compound & symmetry & theory & result & measured \\
\hline
Mn2AlSi2 & C2/m & DFT (r2SCAN) & ρ_calc 4.91 g cm⁻³; energy relative to competing phases 159 meV/atom; cohesive energy per atom 4.04 eV/atom; density of states at the Fermi energy 0.44 per eV per atom & - \\
Ba2NiRuO6 & P-3m1 & DFT (r2SCAN) & ρ_calc 6.74 g cm⁻³; energy relative to competing phases 38 meV/atom; cohesive energy per atom 5.22 eV/atom; density of states at the Fermi energy 0.27 per eV per atom & - \\
YPdGe2 & Immm, orthorhombic & DFT (r2SCAN) & ρ_calc 7.33 g cm⁻³; energy relative to competing phases 6 meV/atom; cohesive energy per atom 4.79 eV/atom; density of states at the Fermi energy 0.33 per eV per atom & - \\
AlGeTe3 & P-31m, trigonal & DFT (r2SCAN) & ρ_calc 5.11 g cm⁻³; energy relative to competing phases 5 meV/atom; cohesive energy per atom 3.16 eV/atom & - \\
La2CuAg & Amm2, orthorhombic & DFT (r2SCAN) & ρ_calc 6.90 g cm⁻³; energy relative to competing phases 33 meV/atom; cohesive energy per atom 3.84 eV/atom; density of states at the Fermi energy 0.84 per eV per atom & - \\
tau-boride Nb2Co21B6 & - & DFT (r2SCAN) & ρ_calc 8.65 g cm⁻³; energy relative to competing phases 22 meV/atom; cohesive energy per atom 5.34 eV/atom; density of states at the Fermi energy 0.71 per eV per atom & - \\
BaPr3Ni2O8 & Amm2, orthorhombic & r²SCAN+U & ρ_calc 7.14 g cm⁻³; energy relative to competing phases 6 meV/atom & - \\
B4C & Cm, monoclinic & DFT (r2SCAN) & ρ_calc 2.54 g cm⁻³; energy relative to competing phases -42 meV/atom; cohesive energy per atom 6.60 eV/atom & B4C (R-3m): density = 2.52 g/cm³ (pore-free), cohesive energy = 3020 kJ/mol \\
Ba2Zr7O16 & R-3 & r²SCAN+rVV10 & ρ_calc 5.93 g cm⁻³; energy relative to competing phases 36 meV/atom; cohesive energy per atom 7.39 eV/atom & - \\
ZrFe4Al8 & I4/mmm & DFT (r2SCAN) & ρ_calc 4.81 g cm⁻³; energy relative to competing phases -30 meV/atom; cohesive energy per atom 4.46 eV/atom; density of states at the Fermi energy 0.42 per eV per atom & - \\
YNi3Si2 & C2/m, monoclinic & DFT (r2SCAN) & ρ_calc 6.39 g cm⁻³; energy relative to competing phases -6 meV/atom; cohesive energy per atom 5.34 eV/atom; density of states at the Fermi energy 0.47 per eV per atom & - \\
ordered ZnSiSb0.5P1.5 & C2, monoclinic & DFT (r2SCAN) & ρ_calc 4.01 g cm⁻³; energy relative to competing phases 60 meV/atom; cohesive energy per atom 3.38 eV/atom & - \\
NaBiPd2F8 & I422, tetragonal & optB86b-vdW & ρ_calc 5.92 g cm⁻³; energy relative to competing phases 5 meV/atom & - \\
K2Pb2Ti2O7 & P-3 & DFT (r2SCAN) & ρ_calc 4.75 g cm⁻³; energy relative to competing phases -3 meV/atom; cohesive energy per atom 5.22 eV/atom & - \\
Sc4AsTe3 & Cmmm, orthorhombic & r²SCAN+rVV10 & ρ_calc 5.51 g cm⁻³; energy relative to competing phases 49 meV/atom; cohesive energy per atom 4.85 eV/atom; density of states at the Fermi energy 0.53 per eV per atom & - \\
Ta9O21(PO4) & I-4, tetragonal & DFT (r2SCAN) & ρ_calc 7.32 g cm⁻³; energy relative to competing phases -10 meV/atom; cohesive energy per atom 7.22 eV/atom & - \\
Ti2NbO & Cmmm, orthorhombic & DFT (r2SCAN) & ρ_calc 6.19 g cm⁻³; energy relative to competing phases 62 meV/atom; cohesive energy per atom 6.07 eV/atom; density of states at the Fermi energy 0.45 per eV per atom & - \\
antiperovskite Mn3InN & Pm-3m & DFT (r2SCAN) & ρ_calc 7.09 g cm⁻³; energy relative to competing phases -21 meV/atom; cohesive energy per atom 3.71 eV/atom; density of states at the Fermi energy 0.52 per eV per atom & - \\
Ag2SO4 & Fd-3m, cubic & DFT (r2SCAN) & ρ_calc 5.93 g cm⁻³; energy relative to competing phases 43 meV/atom; cohesive energy per atom 3.81 eV/atom & Ag2SO4 (Fddd): density = 5450 kg/m³ (302 K) \\
Ag2CdSiO4 & I-4, tetragonal & DFT (r2SCAN) & ρ_calc 6.57 g cm⁻³; energy relative to competing phases 79 meV/atom & - \\
GaSI & I41/a & r²SCAN+rVV10 & ρ_calc 4.13 g cm⁻³; energy relative to competing phases -26 meV/atom; cohesive energy per atom 3.24 eV/atom & GaSI (phase not stated): density = 3.74 g/cm³ \\
HfSiO4 & Cmmm, orthorhombic & DFT (r2SCAN) & ρ_calc 7.39 g cm⁻³; energy relative to competing phases 320 meV/atom; cohesive energy per atom 6.86 eV/atom & HfSiO4 (hafnon, zircon type, I41/amd): density = 7 g/cm³ \\
Sr4GaSi3 & Amm2 & DFT (r2SCAN) & ρ_calc 3.67 g cm⁻³; energy relative to competing phases -8 meV/atom; cohesive energy per atom 3.56 eV/atom; density of states at the Fermi energy 0.22 per eV per atom & - \\
Cu2MgSnS4 & P-42m & DFT (r2SCAN) & ρ_calc 4.02 g cm⁻³; energy relative to competing phases 23 meV/atom; cohesive energy per atom 3.80 eV/atom & - \\